Calculated properties

rhombohedral GeSi₂N₄ (space group #160) (under 8 GPa) was studied in PBEsol, where its calculated smallest direct gap equals 2.679 eV.